r²SCAN ΔSCF on r²SCAN+rVV10 geometries predicts that an S atom (in F3S; bonded to 3 F, and to Ge of the surface) of reacted SF6 (split into F3S (on Ge), F (on Ge) and 2 × F (on Si)) on buckled-dimer Si₀.₅Ge₀.₅(100)p(2×2) surface without adsorbates (adsorbed at a surface density of 0.82 × 10¹⁴ per cm²) (remark: not checked against measurements; one random arrangement of the alloy; other products may be lower) has an initial-state part of BE(S 2p3/2) − BE(2p3/2 of S bonded to 6 F in SF₆ gas) of -5.87 eV.
r²SCAN ΔSCF on r²SCAN+rVV10 geometries predicts that an S atom (in F3S, which has no bond to the surface; bonded to 3 F) of reacted SF4 (split into F3S (with no bond to the surface) and F (on Hf)) on F-terminated m-HfO₂(-111) (18.3 F nm⁻²) (adsorbed at a surface density of 0.76 × 10¹⁴ per cm²) (remark: not checked against measurements; the surface is metastable, as it has a lower form; other products may be lower) has an initial-state part of BE(S 2p3/2) − BE(2p3/2 of S bonded to 4 F in SF₄ gas) of 2.19 eV.